First-principles data

formula, system, functional, remark, result
monoclinic (P21/c) ZrO2 with Pr on 18.8% of the cation sites and compensating vacancies on 4.69% of the O sites, "stress-free, one quasi-random Zr26Pr6O61 cell", DFT-PBEsol, not checked against measurements; 4f levels left out, calculated band gap (counting any defect levels) 3.75 eV
perovskite CaTiO3 with 1 Zn for Ca in 8 formula units, "stress-free, space group Pm", DFT (LDA), not checked against measurements, calculated band gap 2.48 eV